Simulation summary

Co<sub>3</sub>Zn (space group P4/mmm, #123), (110) facet, slab thickness = 3.6 Å by LDA -> net moment 1.2 μB/atom
Zr<sub>2</sub>ScIr<sub>6</sub>Co<sub>3</sub> (space group C2/m, #12) by LDA -> net moment 0.1 μB/atom
V<sub>2</sub>Te<sub>3</sub> (space group R-3, #148) by r²SCAN (remark: not the ground state) -> net moment 0.8 μB/atom
PdNi<sub>4</sub>, (100)-oriented film, film thickness ~7 Å, {211}-oriented with respect to the parent cubic axes, Co in place of the outermost Ni by WC -> net moment 0.8 μB/atom
TiMnCo<sub>2</sub> (space group P4/mmm, #123) by GGA-PBEsol -> net moment 1.2 μB/atom
rock-salt neptunium monoselenide, (110) facet, slab thickness = 10.1 Å by LDA+SOC -> net moment 1.7 μB/atom
Ru3CoAl4 (space group I4/mmm), (100) surface, 4.2 Å film by r²SCAN -> net moment 0.4 μB/atom
Sc<sub>2</sub>Fe<sub>2</sub>CSn<sub>2</sub> (space group C2/m, #12) by r2SCAN+rVV10 -> net moment 0.8 μB/atom
PtPd4Ni4 (space group I4/mmm), (100) surface, 8.0 Å film by HSE -> net moment 0.6 μB/atom
RbDyO<sub>2</sub> (space group R-3m, #166), (11-20) facet, slab thickness = 6.9 Å by GGA-PBEsol -> net moment 1.2 μB/atom
MoSn4S10 (space group C2/m) by LDA -> net moment 0.1 μB/atom
CoTeO<sub>3</sub> (cobalt(II) tellurite) (space group Pnma, #62) by r²SCAN (remark: not the ground state) -> net moment 0.6 μB/atom
FeRu<sub>2</sub>Sn<sub>3</sub> (space group Imma, #74) by HSE -> net moment 0.6 μB/atom
BaAgCrTe<sub>3</sub> (space group P2<sub>1</sub>/m, #11) by vdW-DF2 -> net moment 0.5 μB/atom
LiUN<sub>2</sub> (space group I4<sub>1</sub>/amd, #141) by HSE -> net moment 0.2 μB/atom
Heusler MnFe<sub>2</sub>Al (space group Fm-3m, #225), (110) facet, slab thickness = 7.9 Å by vdW-DF-cx (remark: not the ground state) -> net moment 0.9 μB/atom